| compound | space group | system | theory | remark | result |
|---|---|---|---|---|---|
| tetragonal FeNi3Pt4 | I4/mmm | (100) surface, 9.5 Å film | PBEsol | - | density of states within about 0.2 eV of the Fermi level 1.236 states/eV per atom; spin polarisation near the Fermi level -40.28 %; largest spin moment on one atom 3.246 μB |
| monoclinic Br5Fr2Na3 | C2/m | (010) surface, 9.3 Å film | HSE12 | - | calculated smallest direct gap 5.130 eV |
| Co2CuSn4 | R-3m | (10-11) surface, 7.0 Å film | vdW-DF-C09 | - | calculated band gap 0.00 eV |
| orthorhombic CaFeGaO4 | Cmcm | - | PBEsol | - | largest spin moment on one atom 3.637 μB |
| NaScGe2O6 | C2/c | (001) surface, 5.3 Å film | r2SCAN | - | surface energy 1.28 J/m² |
| HfIrPtNi | Pmmm | Au substituting for Pt, 1 in 8 | r2SCAN | - | substitution energy 1.05 eV |
| trigonal BaCl6InLi | P312 | - | PET-MAD-S 1.6 (machine-learned potential) | - | lowest optical phonon at the zone centre (negative if imaginary) 57.64 cm⁻¹ |
| tetragonal B2CrW | I41md | (100) surface, 7.5 Å film | PBEsol | - | surface energy 4.16 J/m² |
| K3NiO2 | P41212 | - | HSE06 | - | calculated widest gap near the Fermi level 2.630 eV; calculated gap between filled and empty levels 2.630 eV; largest spin moment on one atom 0.942 μB |
| tetragonal Co3GaSc4 | P4/mmm | zinc dopant on a gallium site (Zn_Ga), 1 in 4 | r2SCAN | - | density of states within about 0.4 eV of the Fermi level 0.462 states/eV per atom; spin polarisation near the Fermi level 11.16 %; largest spin moment on one atom 1.284 μB |
| monoclinic Ga3NPSb | Cm | (010) surface, 5.6 Å film | HISS | doubtful: it includes the strain energy of another functional's geometry | surface energy 0.64 J/m² |
| rhombohedral C4HfV3 | R-3m | (11-20) surface, 4.5 Å film | r2SCAN+SOC | doubtful: it includes the strain energy of another functional's geometry | surface energy 3.33 J/m² |
| rhombohedral Al2GaInO6 | R3m | zinc dopant on a gallium site (Zn_Ga), 1 in 4 | HSE06 | - | calculated widest gap near the Fermi level 2.237 eV; calculated gap between filled and empty levels 1.465 eV; net spin moment of the cell 1 μB; largest spin moment on one atom 0.727 μB |
| monoclinic Co8PtRh2 | C2/m | - | r2SCAN | - | net magnetic moment 1.61 μB per atom |
| orthorhombic CuSeY2 | Cmcm | (100) surface, 11.6 Å film | r2SCAN | - | calculated band gap 0.00 eV |
| rutile titanium(IV) oxide | P42/mnm | chromium dopant on a titanium site (Cr_Ti), 1 in 8 | r2SCAN+rVV10 | - | net spin moment of the cell 2 μB; largest spin moment on one atom 1.698 μB |